When Ca2LaGa3HfSi2O14 [C2] is calculated with HSE06, the calculated direct gap E$_{g}$^dir is 5.93 eV, the density is 5.02 g/cm^3 and the energy relative to competing phases is 14 meV atom⁻¹.